crystal, symmetry, case, functional, remark, result
indium gallium zinc oxide, R3m, "Nb_Ga, ordered host, 1×10²⁰ defects per cm³ in charge state +2, excluding free-carrier scattering", PBEsol (partly with r2SCAN force constants) + T-matrix and Boltzmann transport, "the same calculation in r2SCAN missed its lab check on dopants that give free carriers; the real, disordered material conducts heat much less well", mean phonon-defect scattering rate from the mass change alone (1.5 THz) 0.071 ns⁻¹
AlSb, F-43m, "Mn on Al's site, charge -1, 5 unpaired electrons, no free-carrier scattering, 1e20 defects/cm³", PBEsol (partly with r2SCAN force constants) + T-matrix and Boltzmann transport, the same calculation in r2SCAN missed its lab check on dopants that give free carriers; leaves out scattering by the defect's spin or reorientation, mean phonon-defect scattering rate from the mass change alone (0.5 THz) 0.0046 ns⁻¹; mean phonon-defect scattering rate from the mass change alone (1 THz) 0.11 ns⁻¹; mean phonon-defect scattering rate from the mass change alone (1.5 THz) 2.0 ns⁻¹; mean phonon-defect scattering rate from the mass change alone (2 THz) 4.3 ns⁻¹; mean phonon-defect scattering rate from the mass change alone (3 THz) 1.2 ns⁻¹